Relaxed structures from a DFT study of Al(N(CH3)2)3 adsorbed on Al/Ni-terminated NiAl(110) precovered with 4.3 N(CH3)2 per nm²

They can include metastable forms and reference structures, such as a clean host or a free molecule. Learned potentials proposed many of the starting structures, and made any amorphous part.

A slab (Al56C14H42N7Ni56), relaxed in rev-vdW-DF2 with the first 56 atoms held:
175
Lattice="14.112 0 0 -4.704 11.6418 0 0 0 25" pbc="T T F"
Ni 0 0 6
Ni 7.056 0 6
Al 4.704 0.832 6
Al 11.76 0.832 6
Ni 2.352 1.663 6
Ni 9.408 1.663 6
Al 0 2.495 6
Al 7.056 2.495 6
Ni 4.704 3.326 6
Ni 11.76 3.326 6
Al 2.352 4.158 6
Al 9.408 4.158 6
Ni 0 4.989 6
Ni 7.056 4.989 6
Al -2.352 5.821 6
Al 4.704 5.821 6
Ni 2.352 6.652 6
Ni 9.408 6.652 6
Al 0 7.484 6
Al 7.056 7.484 6
Ni -2.352 8.316 6
Ni 4.704 8.316 6
Al 2.352 9.147 6
Al 9.408 9.147 6
Ni 0 9.979 6
Ni 7.056 9.979 6
Al -2.352 10.81 6
Al 4.704 10.81 6
Ni 3.528 0 8.037
Ni 10.584 0 8.037
Al 1.176 0.832 8.037
Al 8.232 0.832 8.037
Ni 5.88 1.663 8.037
Ni 12.936 1.663 8.037
Al 3.528 2.495 8.037
Al 10.584 2.495 8.037
Ni 1.176 3.326 8.037
Ni 8.232 3.326 8.037
Al -1.176 4.158 8.037
Al 5.88 4.158 8.037
Ni 3.528 4.989 8.037
Ni 10.584 4.989 8.037
Al 1.176 5.821 8.037
Al 8.232 5.821 8.037
Ni -1.176 6.652 8.037
Ni 5.88 6.652 8.037
Al 3.528 7.484 8.037
Al 10.584 7.484 8.037
Ni 1.176 8.316 8.037
Ni 8.232 8.316 8.037
Al -1.176 9.147 8.037
Al 5.88 9.147 8.037
Ni -3.528 9.979 8.037
Ni 3.528 9.979 8.037
Al 1.176 10.81 8.037
Al 8.232 10.81 8.037
Ni 7.053 9.998 9.938
Al 4.654 0.784 10.037
Al 2.405 4.175 10.032
Al 7.078 7.479 9.986
Al 9.412 9.119 9.97
Ni 0.026 0.012 10.079
Ni 7.086 0.031 10.059
Al 11.79 0.863 10.058
Ni 2.297 1.622 10.062
Ni 9.397 1.626 10.101
Al -0.014 2.475 10.081
Al 7.09 2.503 10.098
Ni 4.743 3.317 10.09
Ni 11.801 3.352 10.07
Al 9.377 4.107 10.063
Ni -0.012 4.963 10.093
Al -2.335 5.831 10.085
Al 4.724 5.778 10.092
Ni 9.395 6.598 10.075
Ni 2.412 6.682 10.062
Al -0.017 7.436 10.054
Ni -2.312 8.318 10.108
Ni 4.682 8.284 10.069
Al 2.379 9.162 10.06
Ni -0.021 9.935 10.073
Al -2.333 10.792 10.08
Al 4.68 10.781 10.075
Ni 7.089 4.984 10.224
Ni 10.599 0.006 11.914
Ni 5.8 1.627 11.885
Ni 1.225 3.396 11.886
Ni 10.488 4.965 11.906
Ni 5.978 6.737 11.881
Ni 1.125 8.31 11.893
Ni 8.251 8.313 11.878
Ni -3.654 9.94 11.878
Al 3.472 2.411 12.028
Al 1.265 5.856 12.032
Al 5.96 9.187 12.006
Al 1.204 10.821 12.002
Al 8.163 10.754 12.01
Ni 12.946 1.7 12.133
Al 10.645 2.511 12.069
Ni 3.555 4.973 12.125
Ni -1.195 6.661 12.139
Al 10.562 7.497 12.101
Ni 3.527 9.936 12.126
Ni -1.27 11.598 12.139
Ni 8.25 3.279 12.156
Al 1.127 0.802 12.292
Al 8.253 0.751 12.29
Al 5.886 4.114 12.32
Al -1.144 4.183 12.288
Al 3.597 7.468 12.274
Al -1.158 9.103 12.344
Al 8.236 5.86 12.592
N -0.007 1.224 13.849
N 4.712 4.517 13.847
N -1.162 5.396 13.84
N 3.596 8.649 13.845
N -1.287 10.367 13.846
N 8.26 1.761 13.93
H 10.845 5.12 14.038
H -3.388 10.025 14.033
H 6.146 1.746 14.078
H 0.956 3.111 14.062
H 5.573 6.446 14.077
H 1.491 8.448 14.096
H 10.343 1.498 14.31
H 3.956 2.558 14.296
H 0.928 5.537 14.311
H 5.698 8.761 14.266
H 0.766 10.729 14.304
H 8.558 10.945 14.304
N 8.326 6.112 14.443
H 8.102 8.204 14.422
C 7.037 1.772 14.735
C 0.407 2.368 14.674
C 11.724 5.394 14.65
C 5.02 5.696 14.668
C 2.404 8.61 14.7
C 4.72 8.927 14.749
C -2.513 10.293 14.655
C 13.435 0.291 14.765
C 4.108 3.546 14.767
H 8.589 4.081 14.804
C -0.066 5.687 14.771
C -0.218 10.682 14.794
C 9.39 1.607 14.855
H 12.455 0.688 15.085
H -0.469 2.87 15.125
H 3.126 3.904 15.128
H 4.091 6.158 15.05
H 11.526 6.392 15.089
H -0.119 6.734 15.123
C 8.24 7.375 15.138
H 4.692 9.974 15.1
H -2.716 11.263 15.145
H 4.311 0.026 15.265
H 2.292 9.554 15.262
H 6.997 0.885 15.402
H 6.972 2.674 15.371
C 8.501 5.021 15.365
H 2.482 7.786 15.439
H -2.413 9.519 15.444
H 9.265 0.69 15.467
H 1.076 2.036 15.495
H 11.809 4.66 15.477
H 5.648 5.415 15.535
H 9.479 2.462 15.55
H 4.76 3.385 15.648
H 4.686 8.264 15.636
H -0.161 9.92 15.598
H 14.049 0.121 15.671
H -0.115 5.023 15.657
H 9.162 7.586 15.725
H 7.394 7.391 15.861
H 9.407 5.143 15.998
H 7.647 4.928 16.074

A slab (Al56C14H42N7Ni56), relaxed in rev-vdW-DF2 with the first 56 atoms held:
175
Lattice="14.112 0 0 -4.704 11.6418 0 0 0 25" pbc="T T F"
Ni 0 0 6
Ni 7.056 0 6
Al 4.704 0.832 6
Al 11.76 0.832 6
Ni 2.352 1.663 6
Ni 9.408 1.663 6
Al 0 2.495 6
Al 7.056 2.495 6
Ni 4.704 3.326 6
Ni 11.76 3.326 6
Al 2.352 4.158 6
Al 9.408 4.158 6
Ni 0 4.989 6
Ni 7.056 4.989 6
Al -2.352 5.821 6
Al 4.704 5.821 6
Ni 2.352 6.652 6
Ni 9.408 6.652 6
Al 0 7.484 6
Al 7.056 7.484 6
Ni -2.352 8.316 6
Ni 4.704 8.316 6
Al 2.352 9.147 6
Al 9.408 9.147 6
Ni 0 9.979 6
Ni 7.056 9.979 6
Al -2.352 10.81 6
Al 4.704 10.81 6
Ni 3.528 0 8.037
Ni 10.584 0 8.037
Al 1.176 0.832 8.037
Al 8.232 0.832 8.037
Ni 5.88 1.663 8.037
Ni 12.936 1.663 8.037
Al 3.528 2.495 8.037
Al 10.584 2.495 8.037
Ni 1.176 3.326 8.037
Ni 8.232 3.326 8.037
Al -1.176 4.158 8.037
Al 5.88 4.158 8.037
Ni 3.528 4.989 8.037
Ni 10.584 4.989 8.037
Al 1.176 5.821 8.037
Al 8.232 5.821 8.037
Ni -1.176 6.652 8.037
Ni 5.88 6.652 8.037
Al 3.528 7.484 8.037
Al 10.584 7.484 8.037
Ni 1.176 8.316 8.037
Ni 8.232 8.316 8.037
Al -1.176 9.147 8.037
Al 5.88 9.147 8.037
Ni -3.528 9.979 8.037
Ni 3.528 9.979 8.037
Al 1.176 10.81 8.037
Al 8.232 10.81 8.037
Al 4.68 0.813 9.988
Al 11.755 0.839 9.987
Ni 2.316 1.671 9.997
Ni 11.81 3.343 10.002
Al -2.355 5.843 10.016
Al -0.009 7.466 9.996
Al 7.086 7.495 9.987
Al 9.429 9.145 10.013
Ni -0.032 9.953 10.05
Ni 7.079 10.025 9.987
Al -2.368 10.803 10.034
Ni 9.385 11.632 10.047
Ni 7.08 0.019 10.121
Ni 9.381 1.642 10.076
Al 0.024 2.513 10.095
Al 7.074 2.502 10.111
Ni 4.716 3.348 10.111
Al 9.379 4.134 10.088
Al 2.345 4.165 10.13
Ni -0.021 4.97 10.091
Al 4.714 5.796 10.113
Ni 2.406 6.66 10.082
Ni -2.344 8.325 10.077
Ni 4.67 8.291 10.084
Al 2.353 9.16 10.089
Al 4.677 10.785 10.081
Ni 7.07 4.984 10.174
Ni 9.418 6.632 10.166
Ni 10.654 0.026 11.902
Ni 12.918 1.54 11.888
Ni 5.735 1.633 11.89
Ni 10.694 4.935 11.877
Ni -1.219 6.697 11.932
Ni 6.012 6.781 11.901
Ni 0.991 8.323 11.894
Ni 8.238 8.42 11.861
Ni -3.549 9.921 11.939
Ni -1.203 11.608 11.917
Al 3.425 2.424 12.046
Al 10.668 2.494 12.015
Al 5.946 9.229 12.009
Al 1.193 0.768 12.109
Ni 3.519 5.024 12.148
Al 1.19 5.888 12.052
Ni 3.474 9.98 12.13
Al 1.12 10.835 12.104
Ni 1.123 3.314 12.173
Ni 8.226 3.323 12.167
Al 8.292 0.778 12.289
Al -1.18 4.208 12.311
Al 5.874 4.162 12.296
Al 3.562 7.499 12.273
Al 8.296 5.847 12.365
Al 10.519 7.426 12.421
Al -1.264 9.167 12.646
Al 8.26 10.796 12.619
N 8.226 1.98 13.829
N 4.724 4.56 13.84
N 3.482 8.701 13.822
N -0.099 3.784 13.877
H 6.103 1.837 13.986
N 9.369 6.575 13.951
H 1.365 8.44 14.02
H 13.255 1.801 14.096
H 5.614 6.482 14.061
H 10.557 4.821 14.194
H 10.313 1.988 14.323
H 3.972 2.599 14.295
H 0.519 5.793 14.308
H 8.194 8.324 14.308
H 5.567 8.871 14.305
N -1.222 9.261 14.506
N 8.334 10.887 14.477
C 6.994 1.975 14.629
C 2.253 8.689 14.631
H -3.759 10.309 14.635
H -1.093 11.358 14.613
C -0.46 2.628 14.709
C 5.107 5.71 14.671
H -1.421 7.189 14.749
H 6.315 11.396 14.674
C 9.323 2.018 14.806
C 4.129 3.586 14.765
C 0.317 4.835 14.815
C 10.021 5.564 14.807
C 4.57 8.991 14.764
C 8.645 7.487 14.862
H 3.151 3.94 15.132
H 4.219 6.169 15.144
H 2.072 9.677 15.095
H 4.493 10.027 15.136
H 6.881 2.926 15.181
H 0.421 2.25 15.261
C -1.037 10.474 15.27
C 9.538 10.716 15.257
C 7.207 11.245 15.301
H 7.004 1.143 15.364
H 9.266 2.929 15.425
H 1.225 4.537 15.369
H 9.263 5.035 15.414
H 7.846 6.944 15.402
H 2.332 7.935 15.442
C -1.266 8.097 15.356
H 9.267 1.143 15.483
H 12.881 2.913 15.455
H 5.804 5.397 15.476
H 10.742 6.04 15.496
H 4.786 3.423 15.641
H -0.484 5.03 15.555
H 9.342 7.902 15.61
H 4.528 8.311 15.637
H 0.481 0.032 15.698
H -0.051 10.495 15.786
H 12.088 0.54 15.876
H -0.325 7.96 15.936
H -2.088 8.164 16.102
H 9.375 10.024 16.11
H 6.98 10.455 16.051
H -1.81 10.58 16.06

A slab (Al56C14H42N7Ni56), relaxed in rev-vdW-DF2 with the first 56 atoms held:
175
Lattice="14.112 0 0 -4.704 11.6418 0 0 0 25" pbc="T T F"
Ni 0 0 6
Ni 7.056 0 6
Al 4.704 0.832 6
Al 11.76 0.832 6
Ni 2.352 1.663 6
Ni 9.408 1.663 6
Al 0 2.495 6
Al 7.056 2.495 6
Ni 4.704 3.326 6
Ni 11.76 3.326 6
Al 2.352 4.158 6
Al 9.408 4.158 6
Ni 0 4.989 6
Ni 7.056 4.989 6
Al -2.352 5.821 6
Al 4.704 5.821 6
Ni 2.352 6.652 6
Ni 9.408 6.652 6
Al 0 7.484 6
Al 7.056 7.484 6
Ni -2.352 8.316 6
Ni 4.704 8.316 6
Al 2.352 9.147 6
Al 9.408 9.147 6
Ni 0 9.979 6
Ni 7.056 9.979 6
Al -2.352 10.81 6
Al 4.704 10.81 6
Ni 3.528 0 8.037
Ni 10.584 0 8.037
Al 1.176 0.832 8.037
Al 8.232 0.832 8.037
Ni 5.88 1.663 8.037
Ni 12.936 1.663 8.037
Al 3.528 2.495 8.037
Al 10.584 2.495 8.037
Ni 1.176 3.326 8.037
Ni 8.232 3.326 8.037
Al -1.176 4.158 8.037
Al 5.88 4.158 8.037
Ni 3.528 4.989 8.037
Ni 10.584 4.989 8.037
Al 1.176 5.821 8.037
Al 8.232 5.821 8.037
Ni -1.176 6.652 8.037
Ni 5.88 6.652 8.037
Al 3.528 7.484 8.037
Al 10.584 7.484 8.037
Ni 1.176 8.316 8.037
Ni 8.232 8.316 8.037
Al -1.176 9.147 8.037
Al 5.88 9.147 8.037
Ni -3.528 9.979 8.037
Ni 3.528 9.979 8.037
Al 1.176 10.81 8.037
Al 8.232 10.81 8.037
Al 4.728 0.83 9.982
Ni 2.307 1.647 10.033
Al 7.078 2.486 10.044
Al 9.387 4.111 10.007
Al 2.405 4.194 10.027
Ni 9.37 6.596 10.026
Al 7.066 7.491 9.989
Ni 7.062 9.986 9.958
Ni 7.114 0.007 10.11
Al 11.789 0.841 10.08
Ni 9.408 1.626 10.071
Al -0.018 2.459 10.091
Ni 4.753 3.347 10.073
Ni 11.784 3.311 10.099
Ni -0.017 4.953 10.093
Ni 7.056 5.001 10.136
Al 4.711 5.798 10.09
Al 11.765 5.8 10.071
Ni 2.412 6.704 10.075
Al -0.023 7.434 10.053
Ni -2.31 8.299 10.134
Ni 4.677 8.298 10.072
Al 9.443 9.14 10.057
Al 2.363 9.174 10.079
Ni -0.023 9.957 10.058
Al -2.359 10.772 10.078
Al 4.692 10.792 10.093
Ni -4.67 11.631 10.134
Ni 3.589 0.078 11.879
Ni 5.889 1.658 11.91
Ni 1.245 3.405 11.876
Ni 10.441 4.918 11.886
Ni 5.957 6.731 11.887
Ni 1.08 8.309 11.91
Ni 8.212 8.254 11.907
Ni 10.586 0.001 11.957
Al 3.515 2.466 12.003
Ni 8.231 3.306 11.96
Al 1.252 5.857 12.031
Al 10.503 7.423 12.016
Al 5.951 9.185 12.037
Ni 12.945 1.654 12.145
Ni 3.567 4.992 12.13
Ni -1.237 6.614 12.104
Ni -3.513 9.98 12.088
Ni 3.501 9.986 12.113
Al 8.189 10.714 12.051
Al 1.157 10.84 12.089
Al 10.588 2.465 12.154
Al 1.178 0.816 12.268
Al -1.158 4.14 12.266
Al 3.573 7.496 12.279
Al -1.191 9.095 12.318
Al 5.914 4.101 12.355
Al 8.229 0.843 12.616
Al 8.209 5.812 12.611
N 0.087 1.218 13.843
N -1.204 5.323 13.832
N 3.501 8.703 13.822
N -2.271 9.655 13.847
N 4.712 4.53 13.851
H 0.952 3.151 14.037
H 1.387 8.448 14.02
H -1.268 11.538 14.013
H 10.8 5.032 14.055
H 5.499 6.486 14.102
H 4.079 2.525 14.276
H 0.885 5.532 14.291
H 10.915 7.79 14.309
H 5.589 8.801 14.306
H 8.812 10.883 14.306
N 8.238 0.915 14.483
N 8.24 5.813 14.475
H 6.144 1.032 14.641
H 8.441 3.727 14.629
C 2.271 8.722 14.632
H 10.326 0.774 14.69
C 0.454 2.38 14.659
C 11.706 5.167 14.671
C 4.966 5.714 14.682
H 8.086 7.901 14.662
C -1.758 10.778 14.65
C 13.621 0.237 14.771
C 4.181 3.51 14.766
C -0.111 5.636 14.76
C -2.842 8.708 14.805
C 4.598 8.979 14.76
H 12.626 0.563 15.125
H -0.438 2.833 15.128
H 4.016 6.141 15.055
H -0.197 6.673 15.132
H 2.09 9.724 15.062
H 4.561 10.026 15.097
H 3.191 3.807 15.158
H -2.566 11.275 15.216
C 9.431 0.992 15.297
C 7.042 1.074 15.28
H 11.808 4.28 15.329
C 8.368 4.618 15.275
H 11.546 6.046 15.319
C 8.152 6.998 15.294
H 10.406 9.15 15.333
H -1.003 10.418 15.38
H 1.157 2.087 15.467
H 2.345 7.992 15.465
H 4.868 3.365 15.622
H -0.125 4.957 15.635
H 5.592 5.449 15.555
H 4.53 8.319 15.647
H -2.091 8.407 15.565
H 0.159 0.106 15.658
H 7.027 2.044 15.82
H 9.563 1.996 15.756
H 9.268 4.65 15.929
H 7.5 4.477 15.956
H 7.265 6.98 15.964
H 9.039 7.104 15.957
H 6.957 0.278 16.052
H 9.402 0.266 16.138

A slab (Al56C14H42N7Ni56), relaxed in rev-vdW-DF2 with the first 56 atoms held:
175
Lattice="14.112 0 0 -4.704 11.6418 0 0 0 25" pbc="T T F"
Ni 0 0 6
Ni 7.056 0 6
Al 4.704 0.832 6
Al 11.76 0.832 6
Ni 2.352 1.663 6
Ni 9.408 1.663 6
Al 0 2.495 6
Al 7.056 2.495 6
Ni 4.704 3.326 6
Ni 11.76 3.326 6
Al 2.352 4.158 6
Al 9.408 4.158 6
Ni 0 4.989 6
Ni 7.056 4.989 6
Al -2.352 5.821 6
Al 4.704 5.821 6
Ni 2.352 6.652 6
Ni 9.408 6.652 6
Al 0 7.484 6
Al 7.056 7.484 6
Ni -2.352 8.316 6
Ni 4.704 8.316 6
Al 2.352 9.147 6
Al 9.408 9.147 6
Ni 0 9.979 6
Ni 7.056 9.979 6
Al -2.352 10.81 6
Al 4.704 10.81 6
Ni 3.528 0 8.037
Ni 10.584 0 8.037
Al 1.176 0.832 8.037
Al 8.232 0.832 8.037
Ni 5.88 1.663 8.037
Ni 12.936 1.663 8.037
Al 3.528 2.495 8.037
Al 10.584 2.495 8.037
Ni 1.176 3.326 8.037
Ni 8.232 3.326 8.037
Al -1.176 4.158 8.037
Al 5.88 4.158 8.037
Ni 3.528 4.989 8.037
Ni 10.584 4.989 8.037
Al 1.176 5.821 8.037
Al 8.232 5.821 8.037
Ni -1.176 6.652 8.037
Ni 5.88 6.652 8.037
Al 3.528 7.484 8.037
Al 10.584 7.484 8.037
Ni 1.176 8.316 8.037
Ni 8.232 8.316 8.037
Al -1.176 9.147 8.037
Al 5.88 9.147 8.037
Ni -3.528 9.979 8.037
Ni 3.528 9.979 8.037
Al 1.176 10.81 8.037
Al 8.232 10.81 8.037
Al 4.677 0.82 9.991
Ni 2.301 1.67 10.034
Ni 11.783 3.332 10.015
Al 2.38 4.147 10.007
Al -2.324 5.831 10.032
Ni 2.332 6.593 9.998
Ni 9.463 6.684 10.018
Al -0.02 7.476 10.012
Al 2.322 9.119 9.984
Al 9.425 9.175 9.993
Al -2.354 10.796 10.021
Ni 0.015 0.034 10.088
Al 11.749 0.847 10.133
Al -0.028 2.487 10.101
Al 7.056 2.506 10.099
Ni 4.736 3.323 10.066
Al 9.39 4.154 10.071
Ni 0.035 4.994 10.051
Ni 7.016 4.985 10.143
Al 4.73 5.843 10.085
Al 7.065 7.49 10.071
Ni -2.355 8.312 10.081
Ni 4.741 8.341 10.082
Ni 7.005 9.986 10.069
Al 4.699 10.846 10.111
Ni 2.344 11.622 10.098
Ni 9.369 1.665 10.165
Ni -0.015 9.976 10.158
Ni 3.444 0.067 11.876
Ni 5.773 1.496 11.906
Ni 1.215 3.443 11.894
Ni 3.496 4.964 11.94
Ni 10.647 5.073 11.925
Ni 1.17 8.194 11.863
Ni 8.423 8.34 11.888
Ni 3.394 9.845 11.887
Ni -3.487 9.958 11.933
Al 8.338 5.853 12.018
Ni -1.135 6.715 11.953
Al 3.472 7.403 12.013
Al 8.204 10.773 12.039
Al 3.498 2.517 12.13
Al 10.637 2.609 12.069
Ni 8.195 3.303 12.091
Al -1.181 4.231 12.122
Ni 5.965 6.69 12.098
Ni 10.574 0.01 12.152
Ni 12.966 1.702 12.17
Al 1.182 0.803 12.311
Al 8.201 0.795 12.282
Al 5.828 4.209 12.295
Al 5.836 9.167 12.257
Al -1.118 9.206 12.432
Al 1.114 10.713 12.359
Al 1.174 5.828 12.646
Al 10.684 7.49 12.671
N 6.921 3.631 13.809
N 5.95 7.994 13.82
N 9.317 0.445 13.853
N 0.063 1.219 13.862
H 5.923 1.741 13.947
H 8.061 8.309 14.027
N 0.034 10.063 13.969
H 0.831 3.195 14.112
H 3.835 10.123 14.084
H 3.554 0.182 14.201
H 9.87 2.469 14.279
H 7.815 5.503 14.295
H 3.869 7.751 14.293
H 1.186 8.302 14.331
H 8.846 10.851 14.276
N 1.178 5.706 14.503
N 10.671 7.464 14.535
C 6.389 2.51 14.598
C 7.158 8.158 14.648
C 0.411 2.369 14.709
H 3.169 5.049 14.652
H 10.604 5.371 14.716
H -0.812 6.357 14.711
H -3.31 9.549 14.711
C 4.296 10.925 14.691
C 13.716 0.174 14.785
C 9.829 1.477 14.763
C 7.457 4.584 14.784
C 4.867 7.674 14.76
C -0.594 11.099 14.817
C 0.74 9.142 14.884
H 10.841 1.225 15.127
H 4.975 6.645 15.143
H 7.179 2.014 15.19
H -0.482 2.749 15.239
H 5.206 10.523 15.173
H 12.775 0.468 15.284
H 5.603 2.863 15.297
H 8.309 4.149 15.336
C 2.302 5.271 15.298
C -0.002 5.911 15.312
C 10.567 6.274 15.347
H 7.335 7.277 15.288
C -3.428 8.656 15.346
H 7.05 9.037 15.316
H 4.879 0.009 15.391
H 1.543 9.675 15.429
H 1.162 2.074 15.47
H 6.683 4.878 15.521
H -1.294 10.64 15.537
H 3.579 11.202 15.493
H 9.17 1.583 15.647
H 4.876 8.365 15.625
H 0.035 8.735 15.628
H -4.339 11.632 15.569
H -0.381 4.961 15.746
H 2.071 4.353 15.881
H 9.62 6.255 15.93
H 9.745 8.777 15.934
H 2.603 6.046 16.036
H 11.391 6.212 16.088
H -2.597 8.64 16.084
H 0.205 6.585 16.17

A slab (Al57C20H60N10Ni56), relaxed in rev-vdW-DF2 with the first 56 atoms held:
203
Lattice="14.112 0 0 -4.704 11.6418 0 0 0 27.5" pbc="T T F"
Ni 0 0 6
Ni 7.056 0 6
Al 4.704 0.832 6
Al 11.76 0.832 6
Ni 2.352 1.663 6
Ni 9.408 1.663 6
Al 0 2.495 6
Al 7.056 2.495 6
Ni 4.704 3.326 6
Ni 11.76 3.326 6
Al 2.352 4.158 6
Al 9.408 4.158 6
Ni 0 4.989 6
Ni 7.056 4.989 6
Al -2.352 5.821 6
Al 4.704 5.821 6
Ni 2.352 6.652 6
Ni 9.408 6.652 6
Al 0 7.484 6
Al 7.056 7.484 6
Ni -2.352 8.316 6
Ni 4.704 8.316 6
Al 2.352 9.147 6
Al 9.408 9.147 6
Ni 0 9.979 6
Ni 7.056 9.979 6
Al -2.352 10.81 6
Al 4.704 10.81 6
Ni 3.528 0 8.037
Ni 10.584 0 8.037
Al 1.176 0.832 8.037
Al 8.232 0.832 8.037
Ni 5.88 1.663 8.037
Ni 12.936 1.663 8.037
Al 3.528 2.495 8.037
Al 10.584 2.495 8.037
Ni 1.176 3.326 8.037
Ni 8.232 3.326 8.037
Al -1.176 4.158 8.037
Al 5.88 4.158 8.037
Ni 3.528 4.989 8.037
Ni 10.584 4.989 8.037
Al 1.176 5.821 8.037
Al 8.232 5.821 8.037
Ni -1.176 6.652 8.037
Ni 5.88 6.652 8.037
Al 3.528 7.484 8.037
Al 10.584 7.484 8.037
Ni 1.176 8.316 8.037
Ni 8.232 8.316 8.037
Al -1.176 9.147 8.037
Al 5.88 9.147 8.037
Ni -3.528 9.979 8.037
Ni 3.528 9.979 8.037
Al 1.176 10.81 8.037
Al 8.232 10.81 8.037
Al 11.742 0.859 9.986
Al 7.05 2.492 9.992
Ni 7.008 4.994 9.981
Al 0.039 7.54 10.04
Al 6.99 7.459 10.025
Ni 7.111 9.966 9.995
Al 4.725 10.829 9.984
Ni 14.082 0.005 10.063
Al 4.715 0.849 10.063
Ni 2.396 1.707 10.065
Al 0.002 2.539 10.077
Ni 4.66 3.318 10.055
Al 2.292 4.157 10.059
Al 9.423 4.176 10.075
Ni -0.044 5.01 10.103
Al 4.689 5.827 10.091
Al 11.718 5.819 10.099
Ni 2.389 6.702 10.06
Ni 9.409 6.675 10.082
Ni -2.389 8.302 10.068
Ni 4.649 8.305 10.084
Al 2.32 9.168 10.111
Al 9.429 9.174 10.076
Ni 0.015 10.018 10.094
Al -2.383 10.81 10.06
Ni 2.37 11.632 10.082
Ni 9.399 1.677 10.171
Ni 11.741 3.354 10.163
Ni 3.523 0.022 11.929
Ni 12.843 1.62 11.892
Ni 5.983 1.672 11.937
Ni 8.137 3.365 11.873
Ni 3.458 4.875 11.924
Ni -1.104 6.718 11.885
Ni 8.171 8.242 11.861
Ni 3.658 10.061 11.896
Ni 5.96 11.602 11.858
Al 1.198 0.893 11.994
Al 8.118 5.791 12.012
Al 5.938 9.191 12.009
Ni 1.156 3.347 12.13
Al 5.854 4.132 12.087
Ni 10.552 4.963 12.147
Al 1.224 5.914 12.054
Ni 5.829 6.648 12.124
Al -1.254 9.164 12.052
Ni -3.563 9.961 12.123
Ni 1.174 8.386 12.166
Al -1.191 4.203 12.295
Al 3.525 7.534 12.307
Al 10.532 7.468 12.257
Al 8.233 10.849 12.283
Al 1.176 10.895 12.327
Al 8.311 0.867 12.389
Al 10.499 2.469 12.404
Al 3.589 2.446 12.586
N 10.485 6.307 13.836
N 9.371 10.391 13.811
N -0.203 3.877 13.936
N 4.652 7.049 13.85
N 1.166 9.696 13.87
N 9.429 1.599 13.977
H 3.702 5.139 14.036
H 8.434 8.498 14.042
H -1.528 6.559 14.055
H 3.278 9.818 14.084
H 0.801 0.671 14.224
H 12.966 1.984 14.17
H 6.015 11.563 14.205
H 8.166 3.277 14.31
H 0.555 5.843 14.315
H 8.387 6.165 14.285
H 5.476 8.967 14.33
H -0.931 9.784 14.3
H 5.832 1.625 14.374
N 3.799 2.164 14.427
C 4.271 5.869 14.645
C 8.953 9.263 14.649
C -2.422 6.349 14.671
C 2.378 9.617 14.696
C -4.119 11.353 14.72
C 10.13 0.614 14.827
H 1.808 2.594 14.837
C -0.782 2.827 14.787
C 0.387 4.879 14.83
C 9.376 6.07 14.768
C 5.291 7.979 14.789
C 0.035 9.579 14.796
C 8.702 2.507 14.887
H 5.163 5.346 15.043
C 5.034 1.849 15.102
H 6.261 7.581 15.14
H 2.484 8.614 15.149
H 9.827 8.793 15.137
H -3.161 10.965 15.11
H 1.353 4.546 15.238
H 9.445 5.06 15.201
H 11.836 5.388 15.195
H -0.01 8.571 15.253
H 9.408 0.022 15.42
C 2.738 2.372 15.375
H 12.467 3.224 15.363
H -2.503 7.148 15.439
H 8.257 9.605 15.444
H 10.815 1.124 15.53
H 7.965 1.948 15.491
H -0.056 2.435 15.52
H 3.633 6.168 15.5
H 2.343 10.365 15.517
H 9.407 2.999 15.584
H 9.399 6.795 15.605
H 0.124 10.328 15.612
H 9.326 11.575 15.579
H 5.385 2.693 15.741
H -0.279 5.088 15.689
H 4.65 8.148 15.677
H 4.917 0.967 15.771
H 2.572 1.481 16.019
H 2.954 3.219 16.067
H 1.491 6.641 16.655
H -2.305 10.989 17.167
H -1.815 9.279 17.279
H 8.064 0.329 17.365
H 2.689 7.738 17.384
C 1.817 7.106 17.608
H -0.853 6.598 17.663
H 6.367 0.688 17.771
C -1.946 10.204 17.863
C 7.295 0.244 18.16
N 0.756 7.884 18.218
H 4.386 9.852 18.214
H 2.156 6.282 18.27
Al 0.813 9.662 18.415
H 3.58 1.046 18.533
N -0.708 10.6 18.505
C -0.392 7.064 18.56
H -2.76 10.029 18.598
N 2.386 10.503 18.552
H 7.643 0.867 19.01
C 3.614 9.884 19.013
H -1.166 7.66 19.064
C 3.859 0.217 19.216
H -0.108 6.237 19.241
H 3.435 8.854 19.351
H 4.8 0.492 19.714
H 4.055 10.443 19.863
H 3.072 0.159 19.995
